DFT results

Crystal; Case; Functional; Remark; Result
Ti(CH3NCH2) adsorbed on the Al-terminated (110) surface of γ-TiAl; -; rev-vdW-DF2; this method missed its lab check; ΔE_form (ref. Ti(s), CH4(g), NH3(g), H2(g)) 1.11 eV
atomic H adsorbed on Ru(0001) precovered with 7.9 CO per nm²; 1.02 nm² cell; rev-vdW-DF2; this method missed its lab check on clean surfaces; "formation energy E_f with respect to gaseous H2 -0.51 eV; change in adsorption energy relative to the clean surface (positive = weaker binding) 0.10 eV"